Calculated properties

Calculations on thermal ALD of MoSi2 on Si-terminated tetragonal MoSi2(112) from MoH2Cp2, then SiHCl3, then H2 (doses: 10 Pa for 2 s then 100 Pa for 10 s then 100 Pa for 10 s, with 5 s purges) with a mean-field microkinetic model on r2SCAN+rVV10//rev-vdW-DF2 (worse than guessing on published processes) (remark: this model missed its lab check; growth from the precursor alone may be false; the model has no sink for the precursor's carbon, so any that stays limits growth; some by-products' volatility is assumed; no growth of MoSi2; that may be false, as this functional puts deposition too far uphill) yield a net growth per cycle (GPC) of Mo at 200 °C of 0.00 atoms/nm² and a net growth per cycle (GPC) of Si at 200 °C of 0.00 atoms/nm².